{"formula": "gas-phase dissociative ionization e⁻ + BH2(SMe) → BH(SMe) + H⁺ + 2 e⁻", "xc": "CCSD(T)//ωB97X-D3(BJ)", "remark": "not checked against measurements", "thermochemical threshold energy at 0 K [eV]": 17.99}
{"formula": "hydroxylated α-Al2O3(0001), with 15.3 bridging OH per nm²", "case": "reaction O-H* + Mo(NtBu)2(NMe2)2 → O-Mo(NtBu)2(NMe2)* + HNMe2 (first ligand exchange), 1.37 nm² cell", "xc": "r2SCAN+rVV10", "remark": "not checked against measurements; other bonds change too", "reaction energy (from the separated reactants to the separated products) [eV]": -1.45, "reaction energy (from the separated reactants to the adsorbed products, before desorption) [eV]": -0.67}